interstitial H near the a-HfO2/a-InGaZn4O7 interface, z = 1.1 Å into a-HfO2 (z = 0 at interface 1), nearest bonded atoms 1 O at q = +1, 1 Hf and 1 Zn at q = -1; TASK (remark: one site in one model; shallow levels aren't counted); stable defect charge from VBM to CBM of amorphous InGaZn4O7 1 e